| Crystal | Case | Method | Remark | Result |
|---|---|---|---|---|
| monoclinic hafnium oxide | C on the O site neighboring Y on the Hf site, lowest-energy structure taken separately for each charge | HSE06 | not checked against measurements | relaxation volume (charge +2, Fermi level at the valence band top) 4.5 Å³; relaxation volume (charge +2, Fermi level at the conduction band bottom) 4.7 Å³ |
| amorphous In-Ga-Zn oxide (In:Ga:Zn = 2:1:3) | nearest metal to an H on metal at an O vacancy holding one H (charge +1) | LAK ΔSCF on r2SCAN geometries | not checked against measurements; a learned potential made the glass; without the cell's charged background, about 0.2 eV higher per unit of positive charge; some sites include a lasting rearrangement of the glass | core-level In 3d binding-energy shift (relative to its element's mean in the defect-free film, mean over 7 sites where that is In) 0.19 eV; core-level In 3d binding-energy shift (relative to its element's mean in the defect-free film, lowest of 7 sites where that is In) -0.24 eV; core-level In 3d binding-energy shift (relative to its element's mean in the defect-free film, highest of 7 sites where that is In) 0.55 eV; core-level In 3d binding-energy shift (relative to its element's mean in the defect-free film, mean over the 4 sites where it's bonded to 4 O and 1 H) 0.29 eV; core-level In 3d binding-energy shift (relative to its element's mean in the defect-free film, mean over the 3 sites where it's bonded to 5 O and 1 H) 0.05 eV; core-level Zn 2p binding-energy shift (relative to its element's mean in the defect-free film, mean over 10 sites where that is Zn) 0.29 eV |
| clean AlN(10-10) | reaction Al(CH3)3(g) → Al(CH3)2* + CH3* (dissociative adsorption; Al(CH3)2 goes to the N atom and CH3 to the Al atom) at two top atoms that face each other across a trough (bare Al and bare N), 1.23 nm² cell | r2SCAN+rVV10 | the saddle may be that of another motion | Al-N distance at the transition state (a bond that the reaction forms) 1.86 Å; C-Al distance at the transition state (a bond that the reaction forms) 2.10 Å; Al-C distance at the transition state (a bond that the reaction breaks) 2.29 Å; lower bound on the transition state's imaginary frequency 70 cm-1 |
| zinc oxide | Cu on the Zn site neighboring Si on the Zn site, charge +2, spin 1/2, about C1 symmetry, nucleus: O with 1 Si at 1.64 Å and 2 Zn at 2.07 to 2.09 Å, 2.51 Å from the atom with the most spin | r2SCAN on HSE06 geometries | in a test radical the isotropic part was over 25% off the all-electron value | isotropic ¹⁷O hyperfine coupling a 3.75 MHz; axial ¹⁷O hyperfine coupling b (A∥ = a + 2b) -0.20 MHz |